Computed values

Ca<sub>4</sub>N<sub>2</sub>Te (Cmcm) by r²SCAN => electrons per atom (filled shells, N 2p) 4.9, band centre from the valence band top (filled shells, N 2p) -0.66 eV, electrons per atom (filled shells, Te 5s) 1.8, band centre from the valence band top (filled shells, Te 5s) -10.88 eV, electrons per atom (filled shells, Te 5p) 5.3, band centre from the valence band top (filled shells, Te 5p) -2.53 eV
TaFeSi (P-62m) by r²SCAN => plasma frequency 1.88 eV, rms Fermi velocity 2.08 ×10⁵ m/s, resistivity times mean free path 30.7 ×10⁻¹⁶ Ω m², lowest plasma frequency 1.41 eV, highest plasma frequency 2.59 eV, resistivity times mean free path along best axis 17.0 ×10⁻¹⁶ Ω m²
CaLaS<sub>2</sub> (P4/mmm) by r²SCAN => width of hyperbolic range 0.00 eV, mean interband ε2 from 800 to 2500 nm 0.44
EuSbF<sub>8</sub> (P2<sub>1</sub>/m) by HSE => theoretical least direct gap 4.64 eV